DFT results

According to r2SCAN+D4, trigonal Ag3RbTe2 (P-3m1) ((0001) plane strained biaxially by +0.8%) (remark: without LO-TO splitting) has a top zone-centre optical mode of 225 cm-1.
According to DFT (PBEsol), tetragonal BeHg3S4 (I-42m) has a m_h* (harmonic average over directions) of 0.164 m_0, a polycrystalline shear modulus in the Voigt-Reuss-Hill approximation of 23.05 GPa, a Hill-averaged Young's modulus of 62.17 GPa, a c11 of 88.01 GPa and a c12 of 59.09 GPa.
According to r2SCAN meta-GGA, rock-salt SrTe (Fm-3m) has a formation energy of -2.04 eV/atom.
According to optB88-vdW, orthorhombic CN (Pnnm) has a lowest zone-centre optic mode frequency (negative when imaginary) of 292.0 cm-1.